Simulation summary

HSE06 predicts that C in an interstitial position (C_i) in β-Si3N4 (charge +3, spin 1/2, about Cs symmetry, nucleus: N with 1 C at 1.41 Å and 2 Si at 1.73 Å, 1.41 Å from the atom with the most spin) has a ¹⁴N isotropic hyperfine coupling constant of 16.9 MHz, a dipolar hyperfine coupling T of ¹⁴N (A∥ = A_iso + 2T) of 7.69 MHz, a CQ(¹⁴N) of 2.35 MHz, an asymmetry parameter η of 0.81, a net spin within the atom's Voronoi cell of 0.139 electrons and a s-orbital spin population in the atom's PAW sphere of 0.007 electrons.
DD-PBE0 on HSE06 geometries gives the N-Al pair (N_i–Al_Ga) in GaN (charge +2, spin 1/2, about C1 symmetry, nucleus: N with 4 Ga at 1.88 to 1.95 Å, 3.84 Å from the atom with the most spin) a ¹⁴N isotropic hyperfine coupling constant of 5.70 MHz, a dipolar hyperfine coupling T of ¹⁴N (A∥ = A_iso + 2T) of 1.70 MHz, a CQ(¹⁴N) of 0.65 MHz and a net spin within the atom's Voronoi cell of 0.030 electrons.